Computed values

Within HSEsol, Pt2Al3 in P-3m1 is found to have an electronic density of states near the Fermi level (within about 0.4 eV) of 0.154 states/eV per atom.
tetragonal MoInO4 in I41md, no. 109 was studied in GGA-PBEsol, where its electronic density of states near the Fermi level (within about 0.4 eV) equals 0.395 states/eV per atom, its spin polarisation near the Fermi level equals 33.88 % and its maximum local spin moment equals 0.756 μ_B.
Within r²SCAN, vanadium-site tungsten (site 2 of 2) in trigonal Ta3NbV2C6 in P3m1, no. 156 (substituted fraction x = 1/8) (remark: doubtful: the cells may differ in a second way, such as a distortion that only some of them made, so their differences needn't come from the stated change) is found to have an electronic density of states near the Fermi level (within about 0.4 eV) of 0.369 states/eV per atom.
Within HSE, yttrium-site sodium in AlB2-type yttrium diboride in P6/mmm, no. 191 (substituted fraction x = 1/8) is found to have an electronic density of states near the Fermi level (within about 0.4 eV) of 0.185 states/eV per atom.
Br substituting for S (3-fold site) in SrMo6S8 in R-3 (1 in 16) was studied in r²SCAN, where its electronic density of states near the Fermi level (within about 0.4 eV) equals 0.446 states/eV per atom.
orthorhombic WMo2CrC4 in Imm2, no. 44 was studied in OFR2, where its electronic density of states near the Fermi level (within about 0.4 eV) equals 0.264 states/eV per atom.
Within AM05, Hf3ZrN4 in P-6m2 is found to have an electronic density of states near the Fermi level (within about 0.4 eV) of 0.245 states/eV per atom.
A molybdenum substitutional in hcp iron (substituted fraction x = 1/36) was studied in MS0 (remark: doubtful), where its electronic density of states near the Fermi level (within about 0.4 eV) equals 0.837 states/eV per atom, its spin polarisation near the Fermi level equals -50.30 %, its M_tot per cell equals 92.9 μ_B and its maximum local spin moment equals 2.756 μ_B.
Silicon-site gallium (site 2 of 4) in triclinic Ba2Mg3Si4 in P-1, no. 2 (substituted fraction x = 1/16) was studied in HSE, where its electronic density of states near the Fermi level (within about 0.4 eV) equals 0.186 states/eV per atom.
Within r²SCAN, scandium-site hafnium (site 3 of 3) in tetragonal Sc5Pt4Sn in P4/mmm, no. 123 (substituted fraction x = 1/20) is found to have an electronic density of states near the Fermi level (within about 0.4 eV) of 0.621 states/eV per atom.
Pb substituting for Al (site 9 of 9) in PtAgCuAl9 in P4mm (1 in 36) was studied in r2SCAN-L, where its electronic density of states near the Fermi level (within about 0.4 eV) equals 0.311 states/eV per atom.
Tin-site gold in NiAs-type SnCu in P63/mmc, no. 194 (substituted fraction x = 1/16) was studied in WC, where its electronic density of states near the Fermi level (within about 0.4 eV) equals 0.331 states/eV per atom.
Within GGA-PBEsol, a neutral arsenic vacancy in tetragonal SrPd2SiAs in I4mm, no. 107 (supercell size: 25 atoms) is found to have an electronic density of states near the Fermi level (within about 0.4 eV) of 0.492 states/eV per atom.
Within mBEEF, Pt4Ni3Al2 in C2/m is found to have an electronic density of states near the Fermi level (within about 0.4 eV) of 0.965 states/eV per atom.
Within SCAN+rVV10, Hf substituting for Bi in La2BiO2 in I4/mmm (20% Hf) is found to have an electronic density of states near the Fermi level (within about 0.4 eV) of 0.192 states/eV per atom.
Cl substituting for Se (site 1 of 5) in TaW3Se5Te3 in P3m1 (1 in 15) was studied in rVV10, where its electronic density of states near the Fermi level (within about 0.4 eV) equals 0.373 states/eV per atom.
Within r²SCAN, a neutral germanium vacancy in monoclinic GeSi3C3Sn in Pm, no. 6 (supercell size: 32 atoms) is found to have an electronic density of states near the Fermi level (within about 0.4 eV) of 0.089 states/eV per atom.
orthorhombic Fe2Co2PtNi3 in Pmm2, no. 25 was studied in r2SCAN+rVV10, where its electronic density of states near the Fermi level (within about 0.4 eV) equals 0.602 states/eV per atom, its spin polarisation near the Fermi level equals -56.44 % and its maximum local spin moment equals 3.250 μ_B.
Within r2SCAN+SOC, a neutral tin vacancy (site 3 of 3) in tetragonal La2Pd3InSn4 in P-4m2, no. 115 (supercell size: 30 atoms) is found to have an electronic density of states near the Fermi level (within about 0.4 eV) of 0.447 states/eV per atom.
Within optB86b-vdW, a neutral ruthenium-on-aluminum antisite in tetragonal RuCuAl4 in P4/mmm, no. 123 (supercell size: 24 atoms) is found to have an electronic density of states near the Fermi level (within about 0.4 eV) of 0.504 states/eV per atom.
Within r2SCAN+rVV10, manganese-site copper in θ-manganese mononitride in I4/mmm, no. 139 (substituted fraction x = 1/16) is found to have an electronic density of states near the Fermi level (within about 0.4 eV) of 0.289 states/eV per atom, a spin polarisation near the Fermi level of -1.03 %, a M_tot per cell of 4.494 μ_B and a maximum local spin moment of 3.440 μ_B.
Ag14MnAu in P-1 was studied in r²SCAN, where its electronic density of states near the Fermi level (within about 0.4 eV) equals 0.282 states/eV per atom, its spin polarisation near the Fermi level equals -10.66 %, its maximum local spin moment equals 4.476 μ_B and its ΔH_mix relative to Ag7Au (C2/m) and Ag7Mn (C2/m) equals -10.71 meV per atom.
Within HSE, hexagonal Sr2RuGa3 in P63/mmc, no. 194 is found to have an electronic density of states near the Fermi level (within about 0.4 eV) of 0.452 states/eV per atom.
The neutral strontium self-interstitial in tetragonal SrMg2Sn2 in P4/nmm, no. 129 (supercell size: 30 atoms) was studied in r²SCAN, where its electronic density of states near the Fermi level (within about 0.4 eV) equals 0.154 states/eV per atom.
Within HSE, NiAs-type AlP in P63/mmc is found to have an electronic density of states near the Fermi level (within about 0.4 eV) of 0.122 states/eV per atom.
Within WC, a neutral titanium vacancy in tetragonal Sr2Ti2O5 in P4/mmm, no. 123 (supercell size: 36 atoms) is found to have an electronic density of states near the Fermi level (within about 0.4 eV) of 0.322 states/eV per atom.
BaSc2S3 in P-3m1 was studied in LDA, where its electronic density of states near the Fermi level (within about 0.4 eV) equals 0.438 states/eV per atom.
tetragonal TaMoN in P4/nmm, no. 129 was studied in vdW-DF3-opt2, where its electronic density of states near the Fermi level (within about 0.4 eV) equals 0.281 states/eV per atom.
Nickel-site aluminum in tetragonal Co2NiAg in P4/mmm, no. 123 (substituted fraction x = 1/8) was studied in GGA-PBEsol, where its electronic density of states near the Fermi level (within about 0.4 eV) equals 1.302 states/eV per atom, its spin polarisation near the Fermi level equals -73.56 %, its M_tot per cell equals 30.16 μ_B and its maximum local spin moment equals 1.749 μ_B.
Within HSEsol, gallium-site tin in orthorhombic Ta5GaSi2 in Fmmm, no. 69 (substituted fraction x = 1/4) is found to have an electronic density of states near the Fermi level (within about 0.4 eV) of 0.235 states/eV per atom.
Tellurium-site phosphorus (site 3 of 4) in orthorhombic WMo2VTe8 in Pmm2, no. 25 (substituted fraction x = 1/16) was studied in r2SCAN+rVV10, where its electronic density of states near the Fermi level (within about 0.4 eV) equals 0.320 states/eV per atom, its spin polarisation near the Fermi level equals -2.45 %, its M_tot per cell equals 1.025 μ_B and its maximum local spin moment equals 0.954 μ_B.
hexagonal Ta4Cu3 in P6/mmm, no. 191 was studied in GGA-PBEsol, where its electronic density of states near the Fermi level (within about 0.4 eV) equals 0.807 states/eV per atom, its G_VRH equals 93.04 GPa, its Young's modulus (Voigt–Reuss–Hill average) equals 242.3 GPa, its c11 equals 337.7 GPa, its c12 equals 159.7 GPa and its c13 equals 109.1 GPa.